First-principles data

r²SCAN+rVV10 predicts that SnCaBaCl6 (P-31c) has a quadrupole coupling size (Cl) of 9.28 MHz and a highest NQR line (Cl) of 5.22 MHz.
r2SCAN meta-GGA gives Ba2SrPd2 (Immm) a quadrupole coupling size (Sr) of 78.9 MHz, a highest NQR line (Sr) of 13.1 MHz, a field gradient Vzz (Pd) of 7.05 ×10²¹ V/m², a field gradient's asymmetry (Pd) of 0.91, a quadrupole coupling size (Pd) of 112 MHz and a highest NQR line (Pd) of 30.2 MHz.
r²SCAN+rVV10 predicts that TaSrCsS4 (P2_1/m) has a quadrupole coupling size (Sr) of 29.8 MHz, a highest NQR line (Sr) of 4.90 MHz, a field gradient Vzz (Ta) of -9.43 ×10²¹ V/m², a field gradient's asymmetry (Ta) of 0.53, a quadrupole coupling size (Ta) of 723 MHz and a highest NQR line (Ta) of 150 MHz.
r2SCAN meta-GGA predicts that CaMg2Au4 (Immm) has a quadrupole coupling size (Mg) of 1.36 MHz and a highest NQR line (Mg) of 0.393 MHz.
r2SCAN meta-GGA gives ZnCo2YGe2 (P-3m1) a quadrupole coupling size (Ge) of 5.51 MHz and a highest NQR line (Ge) of 0.913 MHz.
r2SCAN meta-GGA gives Au3Pd4Hf (P4/mmm) a quadrupole coupling size (Pd) of 83.2 MHz and a highest NQR line (Pd) of 24.9 MHz.
r²SCAN+rVV10 gives Al2ZnCl8 (C2/m) a quadrupole coupling size (Al) of 6.33 MHz and a highest NQR line (Al) of 1.78 MHz.
r2SCAN meta-GGA predicts that MgGeTeO6 (P-31c) has a quadrupole coupling size (Ge) of 10.3 MHz, a highest NQR line (Ge) of 1.72 MHz, a field gradient Vzz (Te) of 4.23 ×10²¹ V/m², a field gradient's asymmetry (Te) of 0.00, a field gradient Vzz (O) of -11.4 ×10²¹ V/m² and a field gradient's asymmetry (O) of 0.74.
r²SCAN+U gives InNi2BiO6 (R3) a quadrupole coupling size (In) of 125 MHz and a highest NQR line (In) of 20.8 MHz.
r²SCAN+U gives WNiCa2O6 (P2_1/c) a quadrupole coupling size (Ni) of 3.32 MHz, a highest NQR line (Ni) of 1.76 MHz, a field gradient Vzz (W) of -3.65 ×10²¹ V/m² and a field gradient's asymmetry (W) of 0.38.
r²SCAN+U predicts that RuCo2Sr6O12 (C2/m) has a quadrupole coupling size (Ru) of 30.6 MHz and a highest NQR line (Ru) of 9.16 MHz.
r2SCAN meta-GGA gives Pb4BaK2 (C2/c) a quadrupole coupling size (Ba) of 16.6 MHz and a highest NQR line (Ba) of 8.31 MHz.
r2SCAN meta-GGA predicts that CdCa2SrF8 (Pmmm) has a quadrupole coupling size (Ca) of 0.275 MHz, a highest NQR line (Ca) of 0.055 MHz, a field gradient Vzz (Cd) of 1.49 ×10²¹ V/m² and a field gradient's asymmetry (Cd) of 0.37.
r2SCAN meta-GGA predicts that SrLaPdGe2 (C2/m) has a quadrupole coupling size (La) of 18.6 MHz, a highest NQR line (La) of 3.61 MHz, a field gradient Vzz (Pd) of 15.6 ×10²¹ V/m², a field gradient's asymmetry (Pd) of 0.07, a quadrupole coupling size (Pd) of 249 MHz and a highest NQR line (Pd) of 74.5 MHz.
r2SCAN meta-GGA predicts that NiHfAs (P-6m2) has a quadrupole coupling size (Ni) of 8.95 MHz, a highest NQR line (Ni) of 4.47 MHz, a field gradient Vzz (As) of -0.94 ×10²¹ V/m², a field gradient's asymmetry (As) of 0.00, a quadrupole coupling size (As) of 7.09 MHz and a highest NQR line (As) of 3.55 MHz.
r²SCAN+U+rVV10 gives NH4Ni(HCO2)Cl2 (C2/c) a quadrupole coupling size (Ni) of 11.4 MHz, a highest NQR line (Ni) of 5.69 MHz, a field gradient Vzz (C) of 4.22 ×10²¹ V/m², a field gradient's asymmetry (C) of 0.67, a field gradient Vzz (O) of -10.9 ×10²¹ V/m² and a field gradient's asymmetry (O) of 0.78.
r2SCAN meta-GGA gives Ga4CoLa (Pmma) a quadrupole coupling size (Co) of 16.2 MHz and a highest NQR line (Co) of 3.47 MHz.
r²SCAN+rVV10 predicts that Pb3SrI2Br6 (C2/m) has a quadrupole coupling size (I) of 439 MHz and a highest NQR line (I) of 116 MHz.
r2SCAN meta-GGA predicts that NbTa2O7F (Cmmm) has a quadrupole coupling size (Nb) of 136 MHz, a highest NQR line (Nb) of 21.7 MHz, a field gradient Vzz (F) of 14.2 ×10²¹ V/m² and a field gradient's asymmetry (F) of 0.08.
r²SCAN+rVV10 predicts that Bi2GaCa (P4/nmm) has a quadrupole coupling size (Ga) of 14.0 MHz and a highest NQR line (Ga) of 7.01 MHz.
r2SCAN meta-GGA predicts that CaCu2Al2 (I4/mmm) has a quadrupole coupling size (Cu) of 6.15 MHz, a highest NQR line (Cu) of 3.08 MHz, a field gradient Vzz (Al) of 0.74 ×10²¹ V/m², a field gradient's asymmetry (Al) of 0.00, a quadrupole coupling size (Al) of 2.63 MHz and a highest NQR line (Al) of 0.789 MHz.
r2SCAN meta-GGA gives Ta4Nb4Tc (I4/mmm) a quadrupole coupling size (Nb) of 2.06 MHz, a highest NQR line (Nb) of 0.342 MHz, a field gradient Vzz (Tc) of 3.12 ×10²¹ V/m², a field gradient's asymmetry (Tc) of 0.00, a quadrupole coupling size (Tc) of 9.73 MHz and a highest NQR line (Tc) of 1.62 MHz.
r2SCAN meta-GGA gives perovskite strontium hafnium sulfide (Pnma) a quadrupole coupling size (Hf) of 894 MHz and a highest NQR line (Hf) of 180 MHz.
r2SCAN meta-GGA predicts that KSbTeO6 (P312) has a quadrupole coupling size (O) of 6.81 MHz and a highest NQR line (O) of 1.84 MHz.